Calculated properties

HSE06 hybrid DFT run on LiGaGeO4 (space group R3, rhombohedral) finished: computed bandgap energy = 5.17 eV
r2SCAN meta-GGA run on CuPtO2 (space group Pmna, orthorhombic) finished: largest local moment = 0.58 μB, magnetization = 0.00 T, energy gain of the FM state over the most stable alternative spin configuration = -33 meV per magnetic atom